DFT results

GGA-PBE gives Y<sub>4</sub>As<sub>2</sub>Te<sub>3</sub> (No. 215) a formation energy from the elements of -0.9 eV/atom. GGA-PBEsol gives Zr<sub>2</sub>MoWFe<sub>8</sub> (No. 156) (remark: doubtful) a formation energy from the elements of -0.1 eV/atom. PET-OMAD-S (machine-learned potential) predicts that Al<sub>3</sub>P<sub>2</sub>Sb (No. 156) has a formation energy from the elements of -0.4 eV/atom. GGA-PBE gives Pb3ZrF10 (Pmmm) a formation energy from the elements of -2.8 eV/atom. GGA-PBE predicts that InAlPSb (No. 156) has a formation energy from the elements of -0.2 eV/atom. GGA-PBE gives MnVP<sub>2</sub> (No. 164) (remark: doubtful: it includes the strain energy of another functional's geometry) a formation energy from the elements of -0.6 eV/atom. GGA-PBE predicts that HfZrSiGe (No. 25) has a formation energy from the elements of -0.5 eV/atom. GGA-PBEsol predicts that ZnLiAl (P4mm) has a formation energy from the elements of 0.0 eV/atom. rev-vdW-DF2 predicts that PbGeCl<sub>2</sub>I<sub>2</sub> (No. 166) has a formation energy from the elements of -0.9 eV/atom. PET-OMat-S (machine-learned potential) predicts that GeSSe (Imma) has a formation energy from the elements of -0.1 eV/atom. r²SCAN gives a free-standing 2D crystal of WSeTe (remark: doubtful: it includes the strain energy of another functional's geometry) a formation energy from the elements of -0.3 eV/atom. PET-OMat-S (machine-learned potential) predicts that Au<sub>4</sub>InBi (No. 146) has a formation energy from the elements of -0.1 eV/atom. vdW-DF predicts that potassium dichloroargentate (No. 123) has a formation energy from the elements of -1.5 eV/atom. DFT-LDA gives In<sub>3</sub>Ga<sub>3</sub>WO<sub>12</sub> (No. 146) a formation energy from the elements of -2.1 eV/atom. SevenNet-0+D3(BJ) (machine-learned potential) gives GaScN<sub>2</sub> (No. 156) a formation energy from the elements of -1.1 eV/atom. r²SCAN predicts that cesium nickel chloride (No. 194) has a formation energy from the elements of -1.6 eV/atom. rev-vdW-DF2 predicts that SnMgS2 (P4mm) has a formation energy from the elements of -0.8 eV/atom. r²SCAN predicts that TiNb (Pmm2) (remark: doubtful: it includes the strain energy of another functional's geometry) has a formation energy from the elements of 0.1 eV/atom. revPBE gives CoPt<sub>2</sub>NiAl<sub>4</sub> (No. 6) (remark: doubtful: it includes the strain energy of another functional's geometry) a formation energy from the elements of -0.6 eV/atom. TPSS predicts that SrMg<sub>2</sub>PAs (No. 99) (remark: doubtful: it includes the strain energy of another functional's geometry) has a formation energy from the elements of -0.9 eV/atom. PET-OMat-S (machine-learned potential) predicts that hexagonal HfRuP has a formation energy from the elements of -1.1 eV/atom. GGA-PBE gives In<sub>3</sub>Sb<sub>2</sub>As (No. 20) a formation energy from the elements of -0.2 eV/atom. GGA-PBE gives Mn<sub>2</sub>FePt<sub>3</sub> (No. 65) (remark: doubtful: it includes the strain energy of another functional's geometry) a formation energy from the elements of -0.2 eV/atom. rev-vdW-DF2 gives manganese phosphorus trisulfide (No. 12) a formation energy from the elements of -0.5 eV/atom.